Computed values

Q: What does DFT (PBEsol) give for tetragonal YSi₂TaO₈ (space group I4̄, tetragonal)?
A: The C13 is 147.4 GPa, the C33 is 314.3 GPa, the C44 is 84.71 GPa, the Poisson's ratio (Hill) is 0.305, the longitudinal wave speed cL in a polycrystal is 7.636 km/s and the speed of sound (shear waves, polycrystal) is 4.044 km/s.

Task: estimate the r2SCAN meta-GGA result for trigonal Al₃PAsSb (space group P3m1, trigonal).
Answer: C13 35.70 GPa, C33 147.2 GPa, C44 36.22 GPa, Poisson's ratio (Hill) 0.255, empirical Vickers hardness estimate 6.280 GPa and longitudinal wave speed cL in a polycrystal 5.977 km/s

Task: estimate the DFT (PBEsol) result for tetragonal ordered AlAs₀.₅P₀.₂₅Sb₀.₂₅ (space group I4̄, tetragonal).
Answer: C13 52.81 GPa, C33 103.2 GPa, C44 48.56 GPa, Poisson's ratio (Hill) 0.272, empirical Vickers hardness estimate 5.680 GPa and longitudinal wave speed cL in a polycrystal 5.769 km/s

Task: estimate the DFT (PBEsol) result for rhombohedral Ca₂MgN₆C₆O₆ (space group R3̄, rhombohedral).
Answer: C13 20.54 GPa, C33 95.60 GPa, C44 14.43 GPa and Poisson's ratio (Hill) 0.278

Task: estimate the HSEsol result for W2GaP (space group P4mm).
Answer: C13 143.6 GPa, C33 244.7 GPa, C44 190.9 GPa, Poisson's ratio (Hill) 0.204, longitudinal wave speed cL in a polycrystal 5.468 km/s and speed of sound (shear waves, polycrystal) 3.335 km/s

Q: What does DFT (PBEsol) give for rhombohedral ordered MgS₀.₈Se₀.₂ (space group R3m, rhombohedral)?
A: The C13 is 37.53 GPa, the C33 is 91.37 GPa, the C44 is 14.79 GPa, the Poisson's ratio (Hill) is 0.358, the longitudinal wave speed cL in a polycrystal is 5.786 km/s and the speed of sound (shear waves, polycrystal) is 2.725 km/s.

Task: estimate the PBEsol+D3(BJ) result for LiBeP (space group R-3m).
Answer: C13 29.98 GPa, C33 141.0 GPa, C44 48.08 GPa, Poisson's ratio (Hill) 0.197, longitudinal wave speed cL in a polycrystal 8.666 km/s and speed of sound (shear waves, polycrystal) 5.324 km/s

Q: What does DFT (PBEsol) give for tetragonal Ba₂VS₂Se₂ (space group I4/mmm, tetragonal)?
A: The C13 is 27.30 GPa, the C33 is 99.45 GPa, the C44 is 18.45 GPa, the maximum site-projected spin moment is 0.712 Bohr magnetons, the Poisson's ratio (Hill) is 0.296 and the longitudinal wave speed cL in a polycrystal is 4.324 km/s.

Task: estimate the DFT (PBEsol) result for tetragonal Au₂CuAl (space group P4/mmm, tetragonal).
Answer: C13 154.1 GPa, C33 165.0 GPa, C44 71.10 GPa, Drude plasma energy ħω_p averaged over directions 8.075 eV, ωp (basal plane) 8.259 eV and Drude plasma frequency for light polarized along c 7.693 eV

Task: estimate the r2SCAN+D3(BJ) result for hexagonal ordered MoSe₁.₅Te₀.₅ (space group P6̄m2, hexagonal).
Answer: C13 11.47 GPa, C33 51.28 GPa, C44 17.16 GPa and Poisson's ratio (Hill) 0.212

Q: What does DFT (PBEsol) give for tetragonal NiCo₂In₃ (space group P4/mmm, tetragonal)?
A: The C13 is 121.7 GPa, the C33 is 194.5 GPa, the C44 is 83.66 GPa, the maximum site-projected spin moment is 0.614 Bohr magnetons, the Poisson's ratio (Hill) is 0.324 and the longitudinal wave speed cL in a polycrystal is 4.753 km/s.

Q: What does vdW-DF3-opt1 give for tetragonal CdCaTe₂ (space group P4/mmm, tetragonal)?
A: The C13 is 24.16 GPa, the C33 is 89.33 GPa, the C44 is 14.40 GPa, the Poisson's ratio (Hill) is 0.297, the longitudinal wave speed cL in a polycrystal is 3.617 km/s and the speed of sound (shear waves, polycrystal) is 1.944 km/s.

Task: estimate the DFT (PBEsol) result for tetragonal ScRh₂Ni (space group P4/mmm, tetragonal).
Answer: C13 164.5 GPa, C33 253.6 GPa, C44 117.0 GPa, Drude plasma energy ħω_p averaged over directions 5.461 eV, ωp (basal plane) 5.567 eV and Drude plasma frequency for light polarized along c 5.243 eV

Q: What does HSE06 hybrid DFT give for tetragonal IrCuZnAl (space group I4̄m2, tetragonal)?
A: The C13 is 176.1 GPa, the C33 is 191.1 GPa, the C44 is 96.64 GPa, the Poisson's ratio (Hill) is 0.390, the longitudinal wave speed cL in a polycrystal is 4.539 km/s and the speed of sound (shear waves, polycrystal) is 1.930 km/s.

Task: estimate the PBEsol+D3 result for rhombohedral Sb₂S₂Te (space group R3̄m, rhombohedral).
Answer: C13 40.36 GPa, C33 72.66 GPa, C44 51.84 GPa and Poisson's ratio (Hill) 0.260

Q: What does DFT (PBEsol) give for MgCd2F6 (space group P-31m)?
A: The C13 is 69.50 GPa, the C33 is 86.76 GPa, the C44 is 43.00 GPa, the Poisson's ratio (Hill) is 0.338, the longitudinal wave speed cL in a polycrystal is 4.983 km/s and the speed of sound (shear waves, polycrystal) is 2.466 km/s.